Computed values

Compound, Space group, System, Method, Vertical distance above the unrelaxed step edge [angstrom], Lateral position relative to the bulk-terminated step edge (lower-terrace side positive) [angstrom], Minimum S-Cu distance [angstrom]
cubic Cu, "Fm-3m, cubic", "S atom adsorption on the (111) surface, stepped (557) surface, unreconstructed, close-packed {100}-faceted steps, 12.4 Å terraces, S adsorbed every 7.6 Å along the step, coordinated to 2 Cu at its edge, 2 at its base and 1 in the terrace", DFT (PBEsol), -0.15, 1.80, 2.27